Tl2CdSe4 (I-4): theory against experiment

Band gap: calculated: r²SCAN+rVV10 0.48 eV; G0W0 with spin-orbit coupling 0.84 eV; DFT-HSE06 0.91 eV | experiment: 0.84 eV (thiogallate type)